Simulation summary

With r²SCAN, we obtain for La2AcO4Br (space group P4/mmm) a VB1–VB2 splitting of 0.09 eV. Calculations on C13H8Br3NO (space group P-1) with r2SCAN+rVV10 yield a VB1–VB2 splitting of 0.02 eV. With r2SCAN+rVV10, we obtain for NH4PO2N2H4 (space group P21/c) a VB1–VB2 splitting of 0.00 eV. Calculations on Rb2IBr3 (space group P42/nmc) with r2SCAN+rVV10 yield a VB1–VB2 splitting of 0.00 eV. With r²SCAN, we obtain for Na2SrSn3O8 (space group R3m) a VB1–VB2 splitting of 0.00 eV. Calculations on Cs3RbK2F6 (space group C2/m) with r²SCAN yield a VB1–VB2 splitting of 0.00 eV. Calculations on Rb3Ho2YS6 (space group C2/m) with r2SCAN+rVV10 yield a VB1–VB2 splitting of 0.00 eV. With r2SCAN+rVV10, we obtain for Ca11InSb9 (space group Iba2) a VB1–VB2 splitting of 0.03 eV. Calculations on RbAuI3 (space group C2/m) with r2SCAN+rVV10 yield a VB1–VB2 splitting of 0.26 eV. With r²SCAN, we obtain for LiBa3TaO6 (space group R-3c) a VB1–VB2 splitting of 0.00 eV. Calculations on Bi2Cu2O2TeSe (space group P4mm) with r²SCAN yield a VB1–VB2 splitting of 0.44 eV. With r²SCAN, we obtain for Li3AlF6 (lithium hexafluoroaluminate) (space group C2/c) a VB1–VB2 splitting of 0.00 eV. With r2SCAN+rVV10, we obtain for LiIn5Cl6 (space group C2/m) a VB1–VB2 splitting of 1.10 eV. With r²SCAN, we obtain for Ba8Al10O5(BO3)12 (space group P-1) a VB1–VB2 splitting of 0.00 eV. With r2SCAN+rVV10, we obtain for RbCeGaS4 (space group P2_1/m) a VB1–VB2 splitting of 0.50 eV. Calculations on GaBO3 (gallium borate) (space group Pnma) with r²SCAN yield a VB1–VB2 splitting of 0.00 eV. With r2SCAN+rVV10, we obtain for Rb2AgSbS4 (space group P21/c) a VB1–VB2 splitting of 0.00 eV. Calculations on C10H10F6N2Ti (space group Ibam) with r2SCAN+rVV10 yield a VB1–VB2 splitting of 0.00 eV. Calculations on Cs3MgCd2Cl9 (space group P-3m1) with r2SCAN+rVV10 yield a VB1–VB2 splitting of 0.00 eV. With r2SCAN+rVV10, we obtain for C14H9BrOS (space group P21) a VB1–VB2 splitting of 0.00 eV. Calculations on Ba3Bi2O (space group Pbam) with r2SCAN+rVV10 yield a VB1–VB2 splitting of 0.00 eV. Calculations on C12H24MgO2 (space group P-1) with r2SCAN+rVV10 yield a VB1–VB2 splitting of 0.32 eV. Calculations on Be3(PO4)2·2H2O (space group C2/c) with r²SCAN yield a VB1–VB2 splitting of 0.00 eV. With r²SCAN, we obtain for Cs2KIrF6 (space group Fm-3m) a VB1–VB2 splitting of 0.00 eV.